Simulation summary

PbSb2O6 (P-31m), -4.5% biaxial strain in the (0001) plane, other dimensions held / r2SCAN / electron effective mass m* 0.40 m_e
VRuCoNi (Pmmm) / r2SCAN (remark: doubtful) / volume 11.9 Å^3/atom